First-principles data

Within r²SCAN+U, MnScIrO6 (space group P-31c) is found to have a root-mean-square displacement of oxygen along the c axis at 298 K of 0.076 angstrom and an O RMS displacement ⊥ c at 298 K of 0.073 angstrom.
Hf₅GaSn₃ (space group P6₃/mcm) was studied in r2SCAN meta-GGA, where its root-mean-square displacement of hafnium along the c axis at 298 K equals 0.071 angstrom, its Hf RMS displacement ⊥ c at 298 K equals 0.073 angstrom, its root-mean-square displacement of gallium along the c axis at 298 K equals 0.080 angstrom, its Ga RMS displacement ⊥ c at 298 K equals 0.072 angstrom, its root-mean-square displacement of tin along the c axis at 298 K equals 0.078 angstrom and its Sn RMS displacement ⊥ c at 298 K equals 0.070 angstrom.
Within r²SCAN+rVV10, CuAuIn₂Te₄ (space group I4̄2m) is found to have a root-mean-square displacement of tellurium along the c axis at 298 K of 0.119 angstrom and a Te RMS displacement ⊥ c at 298 K of 0.127 angstrom.
Ba3P3N7 (space group P2/c) was studied in r2SCAN meta-GGA, where its N a-axis RMS displacement at 298 K equals 0.078 angstrom, its square root of the b-axis mean-square displacement of N at 298 K equals 0.079 angstrom and its root-mean-square displacement of nitrogen along the c axis at 298 K equals 0.080 angstrom.
SrPt2O6 (space group P-31m) was studied in r2SCAN meta-GGA, where its root-mean-square displacement of strontium along the c axis at 298 K equals 0.085 angstrom, its Sr RMS displacement ⊥ c at 298 K equals 0.101 angstrom, its root-mean-square displacement of platinum along the c axis at 298 K equals 0.091 angstrom, its Pt RMS displacement ⊥ c at 298 K equals 0.067 angstrom, its root-mean-square displacement of oxygen along the c axis at 298 K equals 0.114 angstrom and its O RMS displacement ⊥ c at 298 K equals 0.096 angstrom.
Tl₂CS₃ (space group C2/c) was studied in r²SCAN+rVV10, where its S a-axis RMS displacement at 298 K equals 0.191 angstrom, its square root of the b-axis mean-square displacement of S at 298 K equals 0.161 angstrom and its root-mean-square displacement of sulfur along the c axis at 298 K equals 0.170 angstrom.
GaS (space group R3m) was studied in r²SCAN+rVV10, where its root-mean-square displacement of gallium along the c axis at 298 K equals 0.111 angstrom, its Ga RMS displacement ⊥ c at 298 K equals 0.094 angstrom, its root-mean-square displacement of sulfur along the c axis at 298 K equals 0.113 angstrom and its S RMS displacement ⊥ c at 298 K equals 0.090 angstrom.
CaCrO₄ (space group I4₁/a) was studied in r2SCAN meta-GGA, where its root-mean-square displacement of calcium along the c axis at 298 K equals 0.088 angstrom, its Ca RMS displacement ⊥ c at 298 K equals 0.093 angstrom, its root-mean-square displacement of chromium along the c axis at 298 K equals 0.081 angstrom, its Cr RMS displacement ⊥ c at 298 K equals 0.073 angstrom, its root-mean-square displacement of oxygen along the c axis at 298 K equals 0.103 angstrom and its O RMS displacement ⊥ c at 298 K equals 0.099 angstrom.
Within r2SCAN meta-GGA, MgZnPdO₄ (space group Imma) is found to have a Pd a-axis RMS displacement at 298 K of 0.056 angstrom, a square root of the b-axis mean-square displacement of Pd at 298 K of 0.048 angstrom, a root-mean-square displacement of palladium along the c axis at 298 K of 0.054 angstrom, an O a-axis RMS displacement at 298 K of 0.072 angstrom, a square root of the b-axis mean-square displacement of O at 298 K of 0.066 angstrom and a root-mean-square displacement of oxygen along the c axis at 298 K of 0.071 angstrom.
Within r²SCAN+rVV10, Na2LiY3Se6 (space group C2/m) is found to have a Na a-axis RMS displacement at 298 K of 0.133 angstrom, a square root of the b-axis mean-square displacement of Na at 298 K of 0.133 angstrom, a root-mean-square displacement of sodium along the c axis at 298 K of 0.121 angstrom, a Li a-axis RMS displacement at 298 K of 0.246 angstrom, a square root of the b-axis mean-square displacement of Li at 298 K of 0.244 angstrom and a root-mean-square displacement of lithium along the c axis at 298 K of 0.236 angstrom.
Within r²SCAN+U, CrIrF6 (space group R-3) is found to have a root-mean-square displacement of chromium along the c axis at 298 K of 0.065 angstrom, a Cr RMS displacement ⊥ c at 298 K of 0.067 angstrom, a root-mean-square displacement of iridium along the c axis at 298 K of 0.061 angstrom, an Ir RMS displacement ⊥ c at 298 K of 0.063 angstrom, a root-mean-square displacement of fluorine along the c axis at 298 K of 0.101 angstrom and a F RMS displacement ⊥ c at 298 K of 0.092 angstrom.
SmRuAsO (space group P4/nmm) was studied in r2SCAN meta-GGA, where its root-mean-square displacement of oxygen along the c axis at 298 K equals 0.089 angstrom and its O RMS displacement ⊥ c at 298 K equals 0.072 angstrom.
Within r²SCAN+rVV10, BaCa4Se5 (space group C2/m) is found to have a Ba a-axis RMS displacement at 298 K of 0.094 angstrom, a square root of the b-axis mean-square displacement of Ba at 298 K of 0.092 angstrom, a root-mean-square displacement of barium along the c axis at 298 K of 0.092 angstrom, a Ca a-axis RMS displacement at 298 K of 0.098 angstrom, a square root of the b-axis mean-square displacement of Ca at 298 K of 0.098 angstrom and a root-mean-square displacement of calcium along the c axis at 298 K of 0.099 angstrom.
CaZnFe(AsO4)2(O2) (space group P-1) was studied in r²SCAN+U, where its Ca a-axis RMS displacement at 298 K equals 0.107 angstrom, its square root of the b-axis mean-square displacement of Ca at 298 K equals 0.111 angstrom, its root-mean-square displacement of calcium along the c axis at 298 K equals 0.133 angstrom, its Zn a-axis RMS displacement at 298 K equals 0.090 angstrom, its square root of the b-axis mean-square displacement of Zn at 298 K equals 0.108 angstrom and its root-mean-square displacement of zinc along the c axis at 298 K equals 0.109 angstrom.
heidornite (Na₂Ca₃B₅O₈(SO₄)₂(OH)₂Cl) was studied in r2SCAN meta-GGA, where its H a-axis RMS displacement at 298 K equals 0.144 angstrom, its square root of the b-axis mean-square displacement of H at 298 K equals 0.206 angstrom, its root-mean-square displacement of hydrogen along the c axis at 298 K equals 0.135 angstrom, its B a-axis RMS displacement at 298 K equals 0.069 angstrom, its square root of the b-axis mean-square displacement of B at 298 K equals 0.077 angstrom and its root-mean-square displacement of boron along the c axis at 298 K equals 0.085 angstrom.
Ba₂Sn (space group Pnma) was studied in r2SCAN meta-GGA, where its Ba a-axis RMS displacement at 298 K equals 0.155 angstrom, its square root of the b-axis mean-square displacement of Ba at 298 K equals 0.152 angstrom, its root-mean-square displacement of barium along the c axis at 298 K equals 0.143 angstrom, its Sn a-axis RMS displacement at 298 K equals 0.149 angstrom, its square root of the b-axis mean-square displacement of Sn at 298 K equals 0.135 angstrom and its root-mean-square displacement of tin along the c axis at 298 K equals 0.135 angstrom.
Within r2SCAN meta-GGA, juangodoyite Na₂Cu(CO₃)₂ is found to have a C a-axis RMS displacement at 298 K of 0.114 angstrom, a square root of the b-axis mean-square displacement of C at 298 K of 0.092 angstrom, a root-mean-square displacement of carbon along the c axis at 298 K of 0.100 angstrom, an O a-axis RMS displacement at 298 K of 0.129 angstrom, a square root of the b-axis mean-square displacement of O at 298 K of 0.109 angstrom and a root-mean-square displacement of oxygen along the c axis at 298 K of 0.125 angstrom.
SmVO4 (space group I41/a) was studied in r2SCAN meta-GGA, where its root-mean-square displacement of samarium along the c axis at 298 K equals 0.063 angstrom, its Sm RMS displacement ⊥ c at 298 K equals 0.069 angstrom, its root-mean-square displacement of vanadium along the c axis at 298 K equals 0.070 angstrom, its V RMS displacement ⊥ c at 298 K equals 0.060 angstrom, its root-mean-square displacement of oxygen along the c axis at 298 K equals 0.085 angstrom and its O RMS displacement ⊥ c at 298 K equals 0.085 angstrom.
SnP₂O₆F₂ (space group P3̄) was studied in r²SCAN+rVV10, where its root-mean-square displacement of fluorine along the c axis at 298 K equals 0.099 angstrom and its F RMS displacement ⊥ c at 298 K equals 0.140 angstrom.
NaDyNiWO₆ (space group P2₁) was studied in r²SCAN+U, where its Ni a-axis RMS displacement at 298 K equals 0.066 angstrom, its square root of the b-axis mean-square displacement of Ni at 298 K equals 0.065 angstrom, its root-mean-square displacement of nickel along the c axis at 298 K equals 0.064 angstrom, its W a-axis RMS displacement at 298 K equals 0.057 angstrom, its square root of the b-axis mean-square displacement of W at 298 K equals 0.056 angstrom and its root-mean-square displacement of tungsten along the c axis at 298 K equals 0.056 angstrom.
CaTeO₃ (space group P2₁) was studied in r2SCAN meta-GGA, where its O a-axis RMS displacement at 298 K equals 0.147 angstrom, its square root of the b-axis mean-square displacement of O at 298 K equals 0.119 angstrom and its root-mean-square displacement of oxygen along the c axis at 298 K equals 0.120 angstrom.
AgCd₂InSe₄ (space group I4̄2m) was studied in r²SCAN+rVV10, where its root-mean-square displacement of selenium along the c axis at 298 K equals 0.139 angstrom and its Se RMS displacement ⊥ c at 298 K equals 0.134 angstrom.
Within r²SCAN+U, FeUO₄ (space group Pca2₁) is found to have a Fe a-axis RMS displacement at 298 K of 0.072 angstrom, a square root of the b-axis mean-square displacement of Fe at 298 K of 0.084 angstrom, a root-mean-square displacement of iron along the c axis at 298 K of 0.081 angstrom, a U a-axis RMS displacement at 298 K of 0.062 angstrom, a square root of the b-axis mean-square displacement of U at 298 K of 0.057 angstrom and a root-mean-square displacement of uranium along the c axis at 298 K of 0.061 angstrom.
SrMnIrO₆ (space group P312) was studied in r²SCAN+U, where its root-mean-square displacement of oxygen along the c axis at 298 K equals 0.096 angstrom and its O RMS displacement ⊥ c at 298 K equals 0.086 angstrom.
WNiP₂ (space group P6₃/mmc) was studied in r2SCAN meta-GGA, where its root-mean-square displacement of tungsten along the c axis at 298 K equals 0.047 angstrom, its W RMS displacement ⊥ c at 298 K equals 0.057 angstrom, its root-mean-square displacement of nickel along the c axis at 298 K equals 0.062 angstrom, its Ni RMS displacement ⊥ c at 298 K equals 0.074 angstrom, its root-mean-square displacement of phosphorus along the c axis at 298 K equals 0.066 angstrom and its P RMS displacement ⊥ c at 298 K equals 0.058 angstrom.
Ca5MgS6 (space group C2/m) was studied in r2SCAN meta-GGA, where its Ca a-axis RMS displacement at 298 K equals 0.089 angstrom, its square root of the b-axis mean-square displacement of Ca at 298 K equals 0.088 angstrom, its root-mean-square displacement of calcium along the c axis at 298 K equals 0.089 angstrom, its Mg a-axis RMS displacement at 298 K equals 0.113 angstrom, its square root of the b-axis mean-square displacement of Mg at 298 K equals 0.115 angstrom and its root-mean-square displacement of magnesium along the c axis at 298 K equals 0.114 angstrom.
Within r2SCAN meta-GGA, Cs₂TiF₆ (space group P3̄m1) is found to have a root-mean-square displacement of cesium along the c axis at 298 K of 0.156 angstrom, a Cs RMS displacement ⊥ c at 298 K of 0.135 angstrom, a root-mean-square displacement of titanium along the c axis at 298 K of 0.132 angstrom, a Ti RMS displacement ⊥ c at 298 K of 0.113 angstrom, a root-mean-square displacement of fluorine along the c axis at 298 K of 0.170 angstrom and a F RMS displacement ⊥ c at 298 K of 0.154 angstrom.
Within r²SCAN+rVV10, Ag₃TaTe₂Se₂ (space group Cmm2) is found to have a Te a-axis RMS displacement at 298 K of 0.130 angstrom, a square root of the b-axis mean-square displacement of Te at 298 K of 0.156 angstrom, a root-mean-square displacement of tellurium along the c axis at 298 K of 0.153 angstrom, a Se a-axis RMS displacement at 298 K of 0.157 angstrom, a square root of the b-axis mean-square displacement of Se at 298 K of 0.132 angstrom and a root-mean-square displacement of selenium along the c axis at 298 K of 0.145 angstrom.
Within r2SCAN meta-GGA, CuAl₃P₂Se₂ (space group P4̄m2) is found to have a root-mean-square displacement of selenium along the c axis at 298 K of 0.088 angstrom and a Se RMS displacement ⊥ c at 298 K of 0.093 angstrom.
Within r²SCAN+rVV10, CrNb2S6 (space group C2/m) is found to have a S a-axis RMS displacement at 298 K of 0.101 angstrom, a square root of the b-axis mean-square displacement of S at 298 K of 0.084 angstrom and a root-mean-square displacement of sulfur along the c axis at 298 K of 0.099 angstrom.
MgHgS2 (space group Cm) was studied in r2SCAN meta-GGA, where its S a-axis RMS displacement at 298 K equals 0.135 angstrom, its square root of the b-axis mean-square displacement of S at 298 K equals 0.124 angstrom and its root-mean-square displacement of sulfur along the c axis at 298 K equals 0.139 angstrom.
BaAg₆O₄ (space group Pnna) was studied in r2SCAN meta-GGA, where its Ag a-axis RMS displacement at 298 K equals 0.158 angstrom, its square root of the b-axis mean-square displacement of Ag at 298 K equals 0.152 angstrom, its root-mean-square displacement of silver along the c axis at 298 K equals 0.143 angstrom, its Ba a-axis RMS displacement at 298 K equals 0.117 angstrom, its square root of the b-axis mean-square displacement of Ba at 298 K equals 0.112 angstrom and its root-mean-square displacement of barium along the c axis at 298 K equals 0.127 angstrom.